DFT results

Pd4Te5S3 (P3m1) | HSE06 | density of electronic states g(E) within roughly 0.4 eV on either side of the Fermi level: 0.352 states/eV per atom
Fr5PtPoO2 (P4/mmm), neutral vacancy on the O sublattice (VO), 36-atom host supercell | PBEsol (remark: doubtful: the average over energy may be far from the value at the Fermi level itself, and can even change the other way) | density of electronic states g(E) within roughly 0.4 eV on either side of the Fermi level: 0.518 states/eV per atom
TiCo2Ni (P4/mmm), neutral Ni vacancy, 32-atom cell | PBEsol | density of electronic states g(E) within roughly 0.4 eV on either side of the Fermi level: 1.006 states/eV per atom | spin polarization near the Fermi level: -46.41 % | total magnetic moment per cell: 12.82 Bohr magnetons | largest on-site spin moment: 0.902 Bohr magnetons
FeNi5B6 (Amm2) | HSE06 | density of electronic states g(E) within roughly 0.4 eV on either side of the Fermi level: 0.188 states/eV per atom | spin polarization near the Fermi level: 6.95 % | largest on-site spin moment: 2.294 Bohr magnetons
TaGe2 (P3212) | HSE03 | density of electronic states g(E) within roughly 0.4 eV on either side of the Fermi level: 0.281 states/eV per atom
Hf4Ni3Cu (Pm) | PBEsol | density of electronic states g(E) within roughly 0.4 eV on either side of the Fermi level: 0.745 states/eV per atom
SrCo2Ga3 (Cmcm), Ni incorporated on the Co sublattice (NiCo), 1 of 8 replaced | PBEsol | density of electronic states g(E) within roughly 0.4 eV on either side of the Fermi level: 0.687 states/eV per atom
Sc3Hf2Ti3N8 (C2/m) | r2SCAN | density of electronic states g(E) within roughly 0.4 eV on either side of the Fermi level: 0.335 states/eV per atom | mixing energy relative to Sc3Hf5N8 and Sc3Ti5N8 in the R-3m structure: 14.51 meV/atom
ordered Hf0.5Ti0.5Rh3 (P4/mmm) | r2SCAN | density of electronic states g(E) within roughly 0.4 eV on either side of the Fermi level: 0.841 states/eV per atom
Zr5NiSb3 (P63/mcm) | LDA | density of electronic states g(E) within roughly 0.4 eV on either side of the Fermi level: 0.689 states/eV per atom
NbWCr2 (P4/mmm) | r2SCAN+SOC | density of electronic states g(E) within roughly 0.4 eV on either side of the Fermi level: 0.615 states/eV per atom
Ru2Al3 (I4/mmm), Na incorporated on the Ru sublattice (NaRu), 1 of 10 replaced | mBEEF | density of electronic states g(E) within roughly 0.4 eV on either side of the Fermi level: 0.297 states/eV per atom
AlB2-type MgB2, Zr incorporated on the Mg sublattice (ZrMg), 1 of 24 replaced | rev-vdW-DF2 | density of electronic states g(E) within roughly 0.4 eV on either side of the Fermi level: 0.211 states/eV per atom
Ca2Pt3CuGa4 (P-4m2), neutral Ga-on-Pt antisite (4-fold site), 30-atom cell | r2SCAN+D3(BJ) | density of electronic states g(E) within roughly 0.4 eV on either side of the Fermi level: 0.423 states/eV per atom
MoZn3 (Pm-3m), neutral Zn vacancy, 32-atom cell | r2SCAN | density of electronic states g(E) within roughly 0.4 eV on either side of the Fermi level: 0.245 states/eV per atom
anti-CdI2-type Ti2O, F incorporated on the O sublattice (FO), 1 of 9 replaced | HSE06 | density of electronic states g(E) within roughly 0.4 eV on either side of the Fermi level: 0.289 states/eV per atom
TiMo3Ge7Si (Pm) | r2SCAN | density of electronic states g(E) within roughly 0.4 eV on either side of the Fermi level: 0.385 states/eV per atom
Hf4Zr2FeAs2 (Amm2) | mBEEF | density of electronic states g(E) within roughly 0.4 eV on either side of the Fermi level: 0.776 states/eV per atom | mixing energy relative to Zr6FeAs2 and Hf6FeAs2 in the P-62m structure: 34.90 meV/atom
Sc5PdNi4 (P4/mmm), neutral vacancy on the Ni sublattice (VNi) (site 2 of 2), 40-atom host supercell | PBEsol | density of electronic states g(E) within roughly 0.4 eV on either side of the Fermi level: 0.706 states/eV per atom
Ba5TaN4F2 (Amm2), neutral N interstitial, 36-atom cell | PBEsol | density of electronic states g(E) within roughly 0.4 eV on either side of the Fermi level: 0.001 states/eV per atom
9R-BaRuO3 (R-3m), Se substituting for Ru (site 1 of 2), 1 in 6 | HISS | density of electronic states g(E) within roughly 0.4 eV on either side of the Fermi level: 0.004 states/eV per atom
Ni2Si3 (P63/mmc), Co incorporated on the Ni sublattice (CoNi), 1 of 12 replaced | r2SCAN | density of electronic states g(E) within roughly 0.4 eV on either side of the Fermi level: 0.278 states/eV per atom
2Ha-TaSe2, Sr incorporated on the Ta sublattice (SrTa), 1 of 8 replaced | r2SCAN+D3(BJ) (remark: doubtful: the cells may differ in a second way, such as a distortion that only some of them made, so their differences needn't come from the stated change) | density of electronic states g(E) within roughly 0.4 eV on either side of the Fermi level: 0.564 states/eV per atom
L12 VIr3 | r2SCAN | density of electronic states g(E) within roughly 0.4 eV on either side of the Fermi level: 0.595 states/eV per atom
MgV2O4 (I41/amd), Sb incorporated on the vanadium sublattice (Sb_V), 1 of 8 replaced | PBEsol | density of electronic states g(E) within roughly 0.4 eV on either side of the Fermi level: 0.549 states/eV per atom | spin polarization near the Fermi level: -6.81 % | total magnetic moment per cell: 1.172 Bohr magnetons | largest on-site spin moment: 1.588 Bohr magnetons
MnCo2Al4 (R-3m), Fe incorporated on the Mn sublattice (FeMn), 1 of 6 replaced | r2SCAN+rVV10 | density of electronic states g(E) within roughly 0.4 eV on either side of the Fermi level: 0.413 states/eV per atom | spin polarization near the Fermi level: 5.00 % | total magnetic moment per cell: 0.129 Bohr magnetons | largest on-site spin moment: 3.249 Bohr magnetons
Zr8C3N2 (C2/m), neutral C interstitial (C_i), 26-atom host supercell | HSE06 | density of electronic states g(E) within roughly 0.4 eV on either side of the Fermi level: 0.269 states/eV per atom
Nb2Mo6C3N5 (P3m1), W substituting for Mo (site 2 of 6), 16.7% W | HSE06 | density of electronic states g(E) within roughly 0.4 eV on either side of the Fermi level: 0.240 states/eV per atom
Sc6AlGaO (F-43m) | HSE06 | density of electronic states g(E) within roughly 0.4 eV on either side of the Fermi level: 0.795 states/eV per atom | Voigt–Reuss–Hill shear modulus: 49.00 GPa | E_VRH: 123.2 GPa | frequency of the highest optical mode at Γ in the computed cell: 433.6 cm^-1 | mixing energy relative to Sc6Ga2O and Sc6Al2O in the Fm-3m structure: 0.075 meV/atom | VRH Poisson's ratio: 0.257
WFeCo2 (P4/mmm), Ti incorporated on the W sublattice (TiW), 1 of 8 replaced | HSE06 | density of electronic states g(E) within roughly 0.4 eV on either side of the Fermi level: 0.230 states/eV per atom
ScAu5 (P-62m), Ga incorporated on the Au sublattice (GaAu) (next to 10 Au and 2 Sc), 1 of 30 replaced | PBEsol | density of electronic states g(E) within roughly 0.4 eV on either side of the Fermi level: 0.478 states/eV per atom
Y3AgAl3Ge2 (P31m), neutral vacancy on the Y sublattice (VY), 27-atom host supercell | LDA | density of electronic states g(E) within roughly 0.4 eV on either side of the Fermi level: 0.431 states/eV per atom